When Sc at the Σ19 (116)[1-10] symmetric tilt grain boundary in bcc Mo (one impurity atom per 0.61 nm²) is calculated with RPBE (remark: only its sign in r2SCAN was checked against measurements), the Rice-Wang change in the work of separation per solute atom (negative if embrittling) (solute at its most stable site on either fracture surface) is -0.33 eV. When Mg at the Ru(0001)/N-terminated WC-type TaN(0001) coincidence interface (A = 1.01 nm² per solute, coincidence lattice of 16:13 surface meshes, azimuthal rotation 13.9°, TaN strained by 2.2% and 2.2%) is calculated with PBEsol (remark: the same calculation in r2SCAN missed its lab check; an idealized interface, with no sites tried inside the TaN; the fracture surfaces are metastable), the Rice-Wang change in the work of separation per solute atom (negative if embrittling) (solute on the TaN fracture surface) is -0.78 eV. We ran PBEsol on F at the Σ13 (431)[-111] symmetric tilt grain boundary in fcc Cu (one solute atom per 0.98 nm²) (remark: only its sign in r2SCAN was checked against measurements) and found that its Rice-Wang change in the work of separation per solute atom (negative if embrittling) (solute left where the cleavage finds it) is -1.54 eV. When B at the Σ3 (110) twist grain boundary in bcc W (one solute atom per 0.85 nm²) is calculated with RPBE (remark: only its sign in r2SCAN was checked against measurements), the Rice-Wang change in the work of separation per solute atom (negative if embrittling) (solute at its most stable site on either fracture surface) is -0.77 eV.